Relaxed structures from a DFT study of Hf on Si's site next to O on N's site in Si3N4 (P63/m)

They can include metastable forms and reference structures, such as a clean host or a free molecule. Learned potentials proposed many of the starting structures, and made any amorphous part.

A periodic cell (HfN95OSi71, charge +1), relaxed in HSE06:
168
Lattice="0 -13.1593 0 11.3963 -6.5797 0 -3.7988 6.5797 11.6104" pbc="T T T"
Si 6.193 -7.699 0.631
N 8.617 -15.326 0.731
Si 5.388 -14.677 0.726
Si 10.028 -14.327 0.735
N 5.219 -12.951 0.729
N 1.367 -11.198 0.723
N 8.979 -11.18 0.75
Si -0.22 -10.511 0.727
Si 7.393 -10.478 0.735
N -0.004 -8.798 0.724
N 4.813 -8.751 0.71
Si 1.583 -8.113 0.716
Si 9.193 -8.089 0.716
N 1.415 -6.388 0.72
N 8.998 -6.374 0.717
N 5.165 -4.511 0.674
Si 3.566 -3.873 0.705
N 1.036 -2.183 0.71
N 3.79 -2.167 0.726
Si 2.417 -1.137 0.716
N 7.584 -8.747 0.792
N 6.18 -6.636 1.953
Si 5.996 -4.949 2.116
N 10.371 -17.615 2.187
Si 7.82 -15.797 2.186
N 6.224 -15.126 2.18
N 2.382 -13.365 2.174
N 10.028 -13.386 2.179
Si 5.172 -12.012 2.176
Si 9.849 -11.676 2.166
Si 2.205 -11.645 2.169
N 3.798 -10.98 2.155
N 6.596 -10.989 2.193
Si 3.985 -9.267 2.157
N 2.411 -8.564 2.166
N 10.079 -8.539 2.153
Si 1.406 -5.449 2.175
Si 8.939 -5.43 2.161
N 0.026 -4.404 2.174
N 2.792 -4.407 2.17
N 7.606 -4.348 2.187
Si 0.262 -2.701 2.159
N 8.621 -15.3 3.634
Si 5.39 -14.678 3.63
Si 10.041 -14.317 3.639
N 5.216 -12.952 3.629
N 9.024 -11.3 3.635
N 1.377 -11.191 3.62
Si 7.457 -10.677 3.632
Si -0.212 -10.506 3.624
O 7.871 -9.006 3.627
N 0.003 -8.796 3.63
N 4.747 -8.81 3.629
Si 1.594 -8.121 3.629
Si 9.353 -8.128 3.625
Hf 6.359 -7.645 3.628
N 8.84 -6.46 3.626
N 1.432 -6.393 3.63
N 5.183 -4.609 3.629
Si 3.589 -3.908 3.628
N 1.036 -2.193 3.622
N 3.804 -2.194 3.627
Si 2.427 -1.155 3.618
Si 5.172 -12.012 5.082
Si 2.205 -11.644 5.071
N 3.798 -10.981 5.097
N 6.596 -10.99 5.07
Si 3.985 -9.268 5.1
N 2.412 -8.563 5.092
N -1.368 -6.806 5.1
Si 1.406 -5.449 5.085
Si 8.939 -5.43 5.091
Si -1.547 -5.097 5.105
Si 5.997 -4.949 5.143
N 0.026 -4.405 5.082
N 2.792 -4.407 5.087
N 7.607 -4.347 5.076
Si 0.261 -2.702 5.085
Si 7.821 -2.637 5.083
N -1.318 -1.96 5.096
N 6.224 -1.967 5.082
N 2.382 -0.205 5.061
N -1.026 2.125 5.06
N 6.18 -6.636 5.303
N 8.617 -15.322 6.538
N 5.22 -12.951 6.53
N 1.367 -11.195 6.514
N 8.979 -11.183 6.523
Si -0.221 -10.509 6.52
Si 7.394 -10.479 6.53
N -0.003 -8.796 6.535
N 4.815 -8.753 6.547
N 7.584 -8.749 6.463
Si 1.584 -8.112 6.543
Si 9.192 -8.09 6.534
Si -1.367 -7.746 6.549
N 1.416 -6.386 6.54
N 8.997 -6.375 6.534
N 1.035 -2.186 6.533
N 3.79 -2.167 6.529
Si 5.388 -1.517 6.535
Si 2.415 -1.138 6.514
Si 6.193 -7.7 6.625
N 5.166 -4.512 6.585
Si 3.566 -3.874 6.551
Si 5.178 -12.001 7.978
N 3.797 -10.965 7.984
N 6.58 -10.973 7.973
Si 4.005 -9.252 7.999
N 2.422 -8.553 7.993
N -1.405 -6.782 7.985
Si 1.377 -5.43 7.988
Si -1.593 -5.061 7.986
Si 5.996 -5.037 8.014
N -0.004 -4.391 7.976
N 2.768 -4.394 7.996
N 7.592 -4.383 7.986
Si 0.209 -2.68 7.975
Si 7.805 -2.667 7.984
N -1.381 -1.975 7.974
N 6.224 -1.962 7.985
N 2.381 -0.192 7.952
Si -2.428 1.156 7.989
Si 2.203 1.53 7.966
N -1.028 2.17 7.973
N 6.168 -6.765 8.059
Si 7.381 -10.483 9.434
N -0.006 -8.765 9.435
N 7.59 -8.769 9.423
Si 1.588 -8.097 9.441
Si -1.383 -7.727 9.436
N 1.413 -6.371 9.441
N -2.432 -4.605 9.43
Si 3.579 -3.896 9.445
N 1.012 -2.175 9.418
N 3.791 -2.182 9.442
Si -2.214 -1.52 9.43
Si 5.385 -1.513 9.43
Si 2.406 -1.147 9.386
N -2.394 0.202 9.432
N 5.207 0.209 9.427
N 1.365 1.989 9.407
Si -0.221 2.681 9.421
N -2.784 4.41 9.432
N 4.816 -8.758 9.451
Si 6.208 -7.731 9.478
N 5.163 -4.594 9.464
N 2.368 -0.185 10.808
Si 5.169 -12.002 10.874
N 3.793 -10.964 10.889
N 6.573 -10.99 10.882
Si 4.004 -9.25 10.896
N 2.426 -8.541 10.889
N -1.415 -6.774 10.88
N 6.192 -6.78 10.916
Si 1.379 -5.422 10.889
Si -1.594 -5.054 10.88
Si 6.005 -5.057 10.9
N -0.002 -4.386 10.878
N 2.778 -4.389 10.903
N 7.594 -4.389 10.889
Si 0.206 -2.674 10.869
Si 7.81 -2.676 10.877
N -1.38 -1.979 10.875
N 6.219 -1.97 10.884
Si -2.422 1.15 10.883
Si 2.195 1.544 10.854
N -1.031 2.182 10.872

A periodic cell (HfN95OSi71, charge +1), relaxed in DD-r2SCAN (24.8% exact exchange):
168
Lattice="0 -13.1054 0 11.3496 -6.5527 0 -3.7832 6.5527 11.5686" pbc="T T T"
Si 6.167 -7.67 0.63
N 8.581 -15.265 0.73
Si 5.366 -14.614 0.724
Si 9.987 -14.271 0.734
N 5.199 -12.895 0.727
N 1.365 -11.154 0.721
N 8.946 -11.136 0.749
Si -0.214 -10.469 0.726
Si 7.367 -10.436 0.734
N -0.003 -8.762 0.723
N 4.793 -8.718 0.709
Si 1.577 -8.078 0.715
Si 9.156 -8.054 0.715
N 1.411 -6.359 0.718
N 8.962 -6.346 0.716
N 5.148 -4.495 0.673
Si 3.556 -3.858 0.704
N 1.031 -2.176 0.709
N 3.776 -2.159 0.725
Si 2.407 -1.135 0.715
N 7.555 -8.712 0.792
N 6.155 -6.611 1.946
N 3.783 -10.936 2.148
N 10.037 -8.504 2.147
Si 5.974 -4.932 2.109
N 10.332 -17.542 2.181
Si 7.787 -15.733 2.179
N 6.198 -15.062 2.174
N 2.374 -13.313 2.167
N 9.988 -13.333 2.172
Si 5.154 -11.96 2.169
Si 2.198 -11.601 2.163
Si 9.812 -11.631 2.16
N 6.572 -10.943 2.187
Si 3.968 -9.23 2.151
N 2.401 -8.528 2.159
Si 1.404 -5.425 2.168
Si 8.905 -5.406 2.154
N 0.028 -4.386 2.167
N 2.784 -4.388 2.163
N 7.577 -4.33 2.18
Si 0.259 -2.69 2.152
N 8.586 -15.24 3.622
Si 5.369 -14.615 3.618
Si 10 -14.261 3.627
N 5.195 -12.897 3.617
N 8.99 -11.254 3.623
N 1.375 -11.147 3.608
Si 7.43 -10.633 3.62
Si -0.207 -10.465 3.612
O 7.842 -8.971 3.615
N 0.004 -8.76 3.618
N 4.727 -8.777 3.617
Si 1.588 -8.085 3.617
Si 9.314 -8.094 3.613
Hf 6.334 -7.616 3.616
N 1.428 -6.364 3.618
N 8.803 -6.433 3.614
N 5.166 -4.591 3.618
Si 3.579 -3.893 3.616
N 1.032 -2.186 3.61
N 3.79 -2.186 3.615
Si 2.417 -1.153 3.606
N 2.374 -0.208 5.044
N -1.019 2.117 5.043
Si 5.154 -11.961 5.065
Si 2.198 -11.6 5.054
N 3.784 -10.936 5.08
N 6.573 -10.944 5.053
Si 3.968 -9.23 5.083
N 2.402 -8.527 5.075
N -1.361 -6.781 5.082
Si 1.404 -5.425 5.068
Si 8.905 -5.406 5.074
Si -1.538 -5.079 5.088
Si 5.975 -4.932 5.126
N 0.028 -4.387 5.065
N 2.784 -4.388 5.07
N 7.577 -4.329 5.059
Si 0.258 -2.691 5.068
Si 7.787 -2.626 5.066
N -1.313 -1.952 5.078
N 6.198 -1.956 5.064
N 6.155 -6.611 5.287
N 7.554 -8.713 6.44
N 8.581 -15.261 6.516
N 5.199 -12.896 6.507
N 1.364 -11.15 6.492
N 8.946 -11.139 6.501
Si -0.216 -10.466 6.498
Si 7.368 -10.437 6.508
N -0.002 -8.76 6.512
N 4.795 -8.719 6.525
Si 1.578 -8.077 6.52
Si 9.155 -8.054 6.511
Si -1.362 -7.716 6.526
N 1.411 -6.358 6.518
N 8.961 -6.346 6.512
Si 3.557 -3.859 6.529
N 1.03 -2.178 6.51
N 3.776 -2.159 6.506
Si 5.366 -1.508 6.513
Si 2.405 -1.136 6.492
Si 6.167 -7.671 6.602
N 5.149 -4.495 6.563
N 6.557 -10.927 7.945
N -0.003 -4.373 7.948
Si 0.207 -2.669 7.947
N -1.376 -1.966 7.947
N 2.373 -0.194 7.925
Si 2.196 1.52 7.939
N -1.02 2.162 7.946
Si 5.16 -11.95 7.95
N 3.783 -10.921 7.956
Si 3.988 -9.215 7.972
N 2.411 -8.518 7.965
N -1.398 -6.757 7.958
N 6.145 -6.74 8.031
Si 1.375 -5.406 7.96
Si -1.584 -5.043 7.958
Si 5.974 -5.019 7.987
N 2.76 -4.375 7.968
N 7.563 -4.365 7.959
Si 7.772 -2.656 7.956
N 6.197 -1.953 7.957
Si -2.415 1.153 7.961
Si 7.355 -10.441 9.401
N -0.004 -8.73 9.402
N 4.795 -8.724 9.418
N 7.56 -8.733 9.39
Si 1.582 -8.061 9.408
Si -1.378 -7.698 9.403
Si 6.182 -7.702 9.445
N 1.409 -6.343 9.408
N -2.418 -4.588 9.397
N 5.145 -4.577 9.431
Si 3.568 -3.881 9.413
N 1.007 -2.167 9.385
N 3.777 -2.173 9.409
Si -2.204 -1.511 9.397
Si 5.364 -1.505 9.397
Si 2.396 -1.144 9.354
N -2.382 0.203 9.4
N 5.187 0.211 9.394
N 1.363 1.979 9.374
Si -0.216 2.669 9.388
N -2.773 4.391 9.399
Si 5.151 -11.951 10.836
N 6.55 -10.945 10.844
N -1.408 -6.749 10.842
Si -1.585 -5.036 10.842
N 0 -4.368 10.84
Si 0.204 -2.663 10.831
Si 7.776 -2.665 10.839
N -1.376 -1.97 10.837
N 6.193 -1.962 10.846
N 2.36 -0.187 10.771
Si -2.408 1.147 10.845
Si 2.189 1.534 10.816
N -1.023 2.174 10.835
N 3.779 -10.92 10.851
Si 3.987 -9.212 10.858
N 2.416 -8.505 10.851
N 6.168 -6.755 10.878
Si 1.377 -5.398 10.851
Si 5.983 -5.04 10.862
N 2.77 -4.369 10.866
N 7.565 -4.371 10.851

A periodic cell (HfN95OSi71, charge +1), relaxed in r2SCAN:
168
Lattice="0 -13.173 0 11.4081 -6.5865 0 -3.8027 6.5865 11.6245" pbc="T T T"
Si 6.199 -7.711 0.635
N 8.626 -15.343 0.734
Si 5.394 -14.689 0.728
Si 10.038 -14.344 0.737
N 5.226 -12.962 0.731
N 1.372 -11.211 0.725
Si -0.215 -10.522 0.729
Si 7.405 -10.49 0.737
N -0.003 -8.807 0.726
N 4.818 -8.762 0.712
Si 1.585 -8.119 0.718
Si 9.203 -8.095 0.718
N 1.418 -6.392 0.722
N 9.009 -6.378 0.719
N 5.174 -4.52 0.677
Si 3.575 -3.879 0.708
N 1.036 -2.186 0.713
N 3.796 -2.17 0.728
Si 2.419 -1.141 0.719
N 8.991 -11.194 0.752
N 7.594 -8.757 0.794
N 6.187 -6.647 1.958
Si 6.006 -4.959 2.121
N 10.385 -17.632 2.191
Si 7.827 -15.814 2.189
N 6.231 -15.139 2.184
N 2.386 -13.381 2.178
N 10.039 -13.401 2.183
Si 5.18 -12.022 2.18
Si 2.209 -11.661 2.173
Si 9.861 -11.691 2.17
N 3.803 -10.992 2.159
N 6.605 -11 2.197
Si 3.988 -9.277 2.161
N 2.414 -8.571 2.169
N 10.089 -8.547 2.158
Si 1.411 -5.452 2.178
Si 8.952 -5.433 2.165
N 0.028 -4.409 2.178
N 2.798 -4.412 2.174
N 7.616 -4.353 2.191
Si 0.26 -2.703 2.163
N 8.63 -15.318 3.64
Si 5.397 -14.691 3.636
Si 10.051 -14.335 3.644
N 5.222 -12.964 3.635
N 9.035 -11.31 3.641
N 1.382 -11.204 3.626
Si 7.467 -10.687 3.638
Si -0.208 -10.518 3.63
O 7.879 -9.013 3.632
N 0.004 -8.805 3.636
N 4.75 -8.821 3.634
Si 1.596 -8.126 3.635
Si 9.362 -8.132 3.63
Hf 6.362 -7.657 3.634
N 8.853 -6.463 3.631
N 1.435 -6.397 3.635
N 5.191 -4.616 3.635
Si 3.597 -3.914 3.634
N 1.037 -2.197 3.628
N 3.81 -2.197 3.632
Si 2.43 -1.158 3.624
Si 5.181 -12.022 5.09
Si 2.209 -11.66 5.078
N 3.803 -10.992 5.104
N 6.606 -11.001 5.078
Si 3.988 -9.277 5.108
N 2.415 -8.571 5.1
N -1.37 -6.815 5.107
Si 1.411 -5.452 5.092
Si 8.952 -5.433 5.099
Si -1.547 -5.105 5.112
Si 6.006 -4.959 5.149
N 0.027 -4.409 5.089
N 2.798 -4.412 5.095
N 7.616 -4.352 5.084
Si 0.259 -2.704 5.092
Si 7.828 -2.64 5.09
N -1.32 -1.961 5.103
N 6.231 -1.966 5.089
N 2.386 -0.208 5.069
N -1.024 2.128 5.068
N 6.187 -6.647 5.309
N 8.625 -15.339 6.547
N 5.226 -12.963 6.539
N 1.371 -11.208 6.524
N 8.991 -11.197 6.532
Si -0.216 -10.52 6.53
Si 7.406 -10.492 6.539
N -0.002 -8.805 6.544
N 7.594 -8.759 6.472
Si 9.202 -8.096 6.542
N 1.419 -6.391 6.549
N 9.008 -6.379 6.543
N 1.035 -2.189 6.542
N 3.796 -2.171 6.538
Si 5.394 -1.516 6.544
Si 2.417 -1.142 6.524
N 4.819 -8.763 6.556
Si 1.586 -8.118 6.552
Si -1.369 -7.756 6.557
Si 6.2 -7.712 6.632
N 5.175 -4.52 6.594
Si 3.575 -3.879 6.56
Si 5.187 -12.011 7.989
N 3.803 -10.977 7.995
N 6.59 -10.984 7.984
Si 4.008 -9.262 8.011
N 2.425 -8.561 8.004
N -1.405 -6.791 7.996
Si 1.382 -5.433 7.999
Si -1.592 -5.069 7.997
Si 6.005 -5.046 8.025
N -0.002 -4.396 7.987
N 2.775 -4.399 8.007
N 7.602 -4.388 7.997
Si 0.208 -2.683 7.986
Si 7.812 -2.67 7.995
N -1.382 -1.975 7.985
N 6.23 -1.963 7.996
N 2.385 -0.195 7.964
Si -2.427 1.159 7.999
Si 2.208 1.528 7.977
N -1.025 2.173 7.984
N 6.176 -6.775 8.068
Si 7.393 -10.496 9.446
N -0.004 -8.775 9.448
N 7.599 -8.778 9.436
Si -1.385 -7.738 9.449
N -2.431 -4.612 9.442
N 1.013 -2.178 9.43
Si -2.215 -1.519 9.442
Si 5.392 -1.512 9.443
Si 2.409 -1.15 9.4
N -2.394 0.204 9.445
N 5.214 0.211 9.439
N 1.37 1.989 9.42
Si -0.217 2.683 9.434
N -2.787 4.414 9.445
N 4.82 -8.768 9.464
Si 1.59 -8.103 9.453
Si 6.214 -7.741 9.489
N 1.416 -6.376 9.454
N 5.171 -4.601 9.476
Si 3.587 -3.902 9.458
N 3.796 -2.185 9.454
N 2.372 -0.188 10.824
Si 5.178 -12.013 10.888
N 3.798 -10.976 10.904
N 6.584 -11.002 10.896
Si 4.007 -9.259 10.91
N 2.429 -8.549 10.904
N -1.415 -6.784 10.895
N 6.2 -6.79 10.93
Si 1.384 -5.426 10.903
Si -1.593 -5.063 10.894
Si 6.014 -5.066 10.914
N 0 -4.391 10.892
N 2.784 -4.393 10.918
N 7.604 -4.394 10.903
Si 0.205 -2.676 10.883
Si 7.816 -2.678 10.892
N -1.382 -1.98 10.889
N 6.226 -1.971 10.899
Si -2.42 1.152 10.898
Si 2.2 1.541 10.869
N -1.028 2.184 10.887
